Computed values

[r2SCAN] IrCoPtAl (space group P4mm), (110) surface, 3.9 Å film: surface energy = 2.11 J/m²
[HSEsol] MAX-phase GaTi2C, (10-10)-oriented surface, 13.2 Å film (remark: doubtful: it includes the strain energy of another functional's geometry): surface energy = 3.07 J/m²
[TM] La5As4S (space group No. 139), (110)-oriented surface, 6.1 Å film (remark: doubtful: it includes the strain energy of another functional's geometry): surface energy = 0.73 J/m²
[r2SCAN] Mo4Ta5 (space group No. 139), (100)-oriented surface, 19.3 Å film: surface energy = 3.60 J/m²
[LDA] MgPb3S4 (space group R-3m), (11-20) surface, 6.1 Å film (remark: doubtful: it includes the strain energy of another functional's geometry): surface energy = 0.72 J/m²
[MACE-MPA-0 (machine-learned potential)] RhAs2 (space group No. 14), (001)-oriented surface, 8.4 Å film (remark: doubtful): surface energy = 0.93 J/m²
[MACE-MPA-0 (machine-learned potential)] Zn2MgSr (space group No. 166), (11-20)-oriented surface, 4.6 Å film: surface energy = 0.58 J/m²
[r2SCAN+rVV10] Fe2LaSi (space group No. 166), (11-20)-oriented surface, 4.0 Å film: surface energy = 1.67 J/m²
[r2SCAN] RbHgBr3 (space group C2/m), (110) surface, 8.3 Å film: surface energy = 0.10 J/m²
[PBEsol] AlInScY (space group No. 216), (110)-oriented surface, 12.5 Å film: surface energy = 1.16 J/m²
[PET-OMat-S (machine-learned potential)] SnTe2 (space group No. 164), (0001)-oriented surface, 5.7 Å film: surface energy = 0.20 J/m²
[HISS] ordered Sc0.5In0.5N (space group No. 26), (010)-oriented surface, 6.1 Å film (remark: doubtful: it includes the strain energy of another functional's geometry): surface energy = 1.41 J/m²
[r2SCAN] Au4Mn3 (space group No. 139), (110)-oriented surface, 9.3 Å film (remark: not the ground state): surface energy = 1.00 J/m²
[SCAN+rVV10] CaMg2S3 (space group Immm), (010) surface, 5.4 Å film (remark: doubtful: it includes the strain energy of another functional's geometry): surface energy = 0.52 J/m²
[LDA] Zr6CO2 (space group No. 162), (10-10)-oriented surface, 9.7 Å film (remark: doubtful: it includes the strain energy of another functional's geometry): surface energy = 1.87 J/m²
[r2SCAN+rVV10] PbO2 (space group C2/m), (110) surface, 8.8 Å film: surface energy = 1.32 J/m²